DFT results

[r2SCAN+rVV10] 2H-WSe2 (P63/mmc), La on W's site (remark: the spin is unsure): local magnetic moment on the La atom in charge state -2, within its PAW sphere = 0.04 Bohr magnetons